DFT results

Task: estimate the DFT-PBEsol result for the (100) surface of Cs2ZnSnTe4 in I-42m (18.0 Å film).
Answer: ionization energy 5.06 eV

Task: estimate the TASK result for a (110) slab of AuGeP₂ in #122 (film thickness 7.8 Å).
Answer: ionization energy 5.23 eV

Task: estimate the DFT-r2SCAN result for a (112̄0) slab of RbCaCl₃ (rubidium calcium chloride) in #161 (film thickness 15.1 Å).
Answer: ionization energy 7.45 eV

Q: What does N12-SX give for the (100) surface of In2GeTe6 in C2/c (12.4 Å film)?
A: The ionization energy is 4.85 eV.

Task: estimate the r²SCAN+rVV10+SOC result for a sheet of MoSeTe in Imm2 (1 layer).
Answer: ionization energy 5.13 eV

Task: estimate the BEEF-vdW result for a (101̄0) slab of In₂S (indium(I) sulfide) in #157 (film thickness 5.7 Å).
Answer: ionization energy 4.14 eV

Task: estimate the DFT-HSE06 result for a (001) slab of titanium aluminum oxide Ti₂AlO₅ in #63 (film thickness 9.7 Å).
Answer: ionization energy 3.18 eV

Task: estimate the r²SCAN+SOC result for a (101) slab of MgIn₂Se₄ (magnesium indium selenide) in #121 (film thickness 5.2 Å).
Answer: ionization energy 6.49 eV